First-principles data

formula; symmetry; case; functional; result
CuInSiSe4; I-4; -; r2SCAN; clamped-ion permittivity ε∞ computed with the r2SCAN functional 7.55
VMnGa5; Cmmm; -; PBEsol, Reuss's bound at 300 K; Reuss-averaged bulk modulus at 300 K (PBEsol) 112.4 GPa
Sc2RhAl; P4/mmm; (103) surface; r2SCAN; E_surf 1.50 J/m2
CuZn2AlTe4; I-42m; -; AMSET without the carriers' screening of phonons (r2SCAN's bands fitted to HSE06's, with spin-orbit coupling); "S (AMSET, ne = 10¹⁹ cm⁻³, T = 600 K) -228 uV/K; 1/τ_POP (electrons, pure crystal, 600 K) 37.4 per ps; σ (AMSET, ne = 10¹⁹ cm⁻³, T = 600 K) 208 S/cm"